SrAu (space group R-3m) / DFT-PBEsol / Debye temperature from elastic wave velocities 120.2 K
Sn2PbGe3Te6 (space group P1) / evGW0@r2SCAN / computed bandgap energy 0.35 eV
Sr2Pd3Ge (space group R-3m) / DFT-HSE06 / cell volume per atom 20.5 Å³ per atom
CaZnO2 (space group P4/mmm) / DFT-HSE06 / heat of formation -2.02 eV/atom
Zr2WIn (space group P4/mmm) / DFT-r2SCAN / heat of formation -0.19 eV/atom
Zr3Pt3Ge2C (space group I-4m2) / DFT-r2SCAN / CBM effective mass 0.16 m₀
Sc2CF2 (space group P-3m1) / rVV10 / computed bandgap energy 0.97 eV
RbK2NaI4 (space group P2/m) / DFT-HSE06 / CBM effective mass 0.33 m₀
Sc2GeS4 (space group R-3m) / BEEF-vdW / heat of formation -0.82 eV/atom
TiAgGa2 (space group P4/mmm), on the lattice of ZrAgGa2 / DFT-r2SCAN / minimum optical phonon frequency ω_min at the Γ point (imaginary modes negative) 84.99 cm^-1
CaMg6Y (space group P-6m2) / PET-OMat-S (machine-learned potential) / heat of formation -0.06 eV/atom
LaSc2LuO6 (space group P3m1) / r2SCAN+D3(BJ) / minimum optical phonon frequency ω_min at the Γ point (imaginary modes negative) 70.92 cm^-1 / average ε_∞ 4.591 / polarization-averaged long-wavelength refractive index 2.143 / birefringence (n_e − n_o) -0.056